Simulation summary

Q: What does PBEsol give for La₅Pb₃Zn in P6₃/mcm, No. 193 (-0.8% biaxial strain in the (0001) plane)?
A: The volume is 30.4 Å^3/atom.